DFT results

SCAN+rVV10 gives Ga2At3 in I41/amd (+0.75% isotropic strain within the (110) plane) a theoretical E_gap of 0.00 eV.
DFT-LDA predicts that In2Al3N5 in R3m (at 15 GPa) has a theoretical E_gap of 1.11 eV.
HSEsol gives ScLaAgCu in F-43m a theoretical E_gap of 0.00 eV.
DD-r2SCANH gives Cd3In2GaP3Se3 in Cm (+0.8% isotropic strain within the (010) plane) a theoretical E_gap of 1.52 eV.
r2SCANh predicts that TlInBi2S4 in R-3m (1/1 SL) has a theoretical E_gap of 0.64 eV.
HSE06 hybrid DFT predicts that TaNbPt2 in C2/m has a theoretical E_gap of 0.00 eV.
WC gives Pt3Pd3Ag3In2Ga in Cmm2 a theoretical E_gap of 0.00 eV.
SOGGA11 predicts that ordered In0.75Ga0.25As0.75Sb0.25 in Pm has a theoretical E_gap of 0.00 eV.
HISS predicts that Ca6CuAu2Bi3 in Immm (remark: doubtful: the k-points may have missed a band edge, or a crossing of bands) has a theoretical E_gap of 0.17 eV.
DD-r2SCANH predicts that BaCa2PBi in P4mm has a theoretical E_gap of 2.14 eV.
DFT-LDA gives ordered Ga0.6In0.4P0.8Sb0.2 in Imm2 (remark: doubtful: the gap is so narrow that the bands may be crossed or inverted) a theoretical E_gap of 0.06 eV.
HSE06 hybrid DFT predicts that tetragonal silicon(IV) sulfide in I-42d (ε_biax = +1.6% in the (110) plane, all other strains zero) has a theoretical E_gap of 4.33 eV.
DFT (PBEsol) predicts that Ba2Zn2O2SeTe in P3m1 has a theoretical E_gap of 0.99 eV.
r2SCAN+SOC gives Ba2AuP in Fm-3m a theoretical E_gap of 0.84 eV.
When unstrained LuPO4 (I41/amd) is measured, the band gap is 8.27 eV (approximate value). sX-LDA predicts that xenotime-type lutetium(III) phosphate (-1.5% axial strain in the [001] direction) has a theoretical E_gap of 7.84 eV.
r2SCAN-L predicts that ordered In0.25Ga0.5Al0.25As in P-42m has a theoretical E_gap of 0.71 eV.
WC predicts that MgLaAuGa in F-43m has a theoretical E_gap of 0.00 eV.
DFT-LDA predicts that NaLiBeS2 in Ima2 has a theoretical E_gap of 3.85 eV.
BLYP predicts that ordered Hg0.25Zn0.75Se0.5Te0.5 in P3m1 (+3% axial strain in the [11-20] direction) has a theoretical E_gap of 0.00 eV.
HISS gives In3Te4 in R-3m (+1% isotropic strain within the (0001) plane) a theoretical E_gap of 0.00 eV.
DFT-LDA gives Na2CdO2 in I4/mmm a theoretical E_gap of 1.44 eV.
TPSSh predicts that ordered Cd0.2Hg0.2Zn0.6S in R3m has a theoretical E_gap of 1.65 eV.
r2SCAN meta-GGA gives Mg2S3O in P21 a theoretical E_gap of 2.02 eV.
HSE06 hybrid DFT predicts that TaCr2 in I41/amd has a theoretical E_gap of 0.00 eV.